Simulation summary

the aqueous reaction C6H18O3Si3 (SMILES C[Si]1(C)O[Si](C)(C)O[Si](C)(C)O1) + H2O → Si(OH)(CH3)2(OSi(CH3)2(OSi(OH)(CH3)2)), undissociated molecules at 1 mol/L in pure water, no explicit solvent by DLPNO-CCSD(T)/CBS//B3LYP-D4 plus ωB97M-V/SMD solvation (remark: checked against only a few measurements) => reaction Gibbs energy Δ_rG at 25 °C 21.1 kJ/mol
gaseous RhMe3⁺, cation of: trimethylrhodium by ωB97M-V//ωB97X-D3(BJ) => GS spin multiplicity 2
antipolar orthorhombic (Pbca) ZrO2 doped with 6.25 cat.% Sc, charge-compensated by oxygen vacancies on 1.56% of the O sites, coherent with the (001) plane of the polar phase at +2% biaxial strain, in its own most stable orientation, one SQS supercell (Zr30Sc2O63) by DFT (PBEsol) (remark: not checked against measurements) => energy relative to the polar orthorhombic Pca2_1 film -17.0 meV per formula unit
tungsten (110) surface with a quarter of its top-layer atoms replaced by antimony by RPBE (remark: the added element's arrangement is assumed) => work function Φ 4.19 eV
fluorinated (-111) surface of monoclinic HfO2 with 18.3 F atoms per nm², surface Hf atom (bonded to 4 F and 4 O; 2.2 Å below the adsorbate-free surface's top heavy atom; one of 2 alike) beside reacted HfI4 (split into HfI3 (on F) and I (on Hf)), surface coverage 0.76 nm⁻² by r2SCAN ΔSCF on r2SCAN+rVV10 geometries (remark: its lab check passed, but had no case like this; the surface is metastable, as it has a lower form; other products may be lower; less sure, as electrons probably drifted into a level that the hole pulls down; less sure for a transition metal in a compound) => Hf 4f7/2 BE shift from the substrate signal 0.80 eV, relaxation contribution to the Hf 4f7/2 chemical shift with respect to the substrate peak 0.15 eV
fluorite-type cobalt disilicide, J ⟂ [10-1] within the (111) surface plane, single crystal, Fuchs-Sondheimer-type diffuse surfaces with p = 0 by r2SCAN + a Boltzmann size-effect model (remark: not checked against measurements; its bulk resistivity comes from a calculation that missed its lab check) => electrical resistivity as a 5 nm thin film at 295 K 19.0 uOhm cm, electrical resistivity as a 10 nm thin film at 295 K 13.8 uOhm cm, electrical resistivity as a 20 nm thin film at 295 K 11.1 uOhm cm
Si(100)-(2×1):H with one H per dimer atom, reaction Si-H* + MoO2Cl2 → Si-Cl* + MoHO2Cl, 1.18 nm² supercell by r2SCAN+rVV10 (remark: this method missed its lab check on barriers; a lower, reacted state exists) => reaction barrier from the adsorbed state 1.01 eV
P solute at the Σ9(114)[1-10] STGB in fcc Ir, Γ = 1/1.25 atoms/nm² by DFT (PBEsol) (remark: only its sign in r2SCAN was checked against measurements; the parted cell's thin grains changed as it relaxed) => Δ(2γ_int) per solute atom in the Rice-Wang model, solute in the as-cleaved position (negative = embrittling) -0.82 eV
CoAl(110) slab with one Ga atom substituted at the Co site 0.2 Å below its Al/Co-terminated surface by r2SCAN+rVV10 on rescaled rev-vdW-DF2 geometries (remark: the same calculation in rev-vdW-DF2 missed its lab check on pure metals; the slab may have a lower magnetic state) => formation energy of substitutional Ga on the Co site relative to GaH3(g) − 3/2 H2(g) and ferromagnetic Co(s) -1.89 eV, energy of the impurity at this site relative to the same kind of site 4.1 Å deep (negative means more stable here) -2.42 eV
aqueous conversion of [Ga(C6H5O7)(H2O)3] (octahedral, singlet, ligand bound by 1 alcohol O and 2 carboxyl O, protonated at carboxyl O) to [Ga(C6H6O7)(OH)(H2O)] (trigonal bipyramidal, singlet, ligand bound by 1 alcohol OH and 2 carboxyl O, protonated at carboxyl O and coordinated alcohol O), balanced by liquid water; ligand, in any protonation state: citrate by r2SCAN-D4/SMD//B3LYP-D4 with no outer waters (remark: not checked against measurements) => Gibbs energy change under standard-state conditions at 25 °C 27.2 kJ/mol
W(110)/Cu(111) (bcc/fcc) contact with an interlayer of 7 F atoms per nm², listed bottom to top, common cell with 14:18 surface unit cells, peak strain 1.3%, successive crystals' close-packed directions rotated 6° by DFT (r2SCAN) (remark: an idealized interface; a lower structure may exist) => average Bader charge of F atoms in the interlayer -0.71 e, nearest-neighbor F-Cu distance (shortest) 1.98 Å, nearest-neighbor F-W distance (shortest) 1.91 Å
SiMe3(OMe) adsorbed on amorphous Al2O3 with 7.2 OH per nm², coverage 0.90 per nm², intact by r2SCAN+rVV10 (remark: one small patch, and a learned potential made the glass; the surface is metastable, as it has a lower form) => shortest O-Al bond length between adsorbate and surface 1.98 Å, largest Si-O bond length change, adsorbed minus free molecule 0.073 Å, largest C-O bond length change, adsorbed minus free molecule 0.039 Å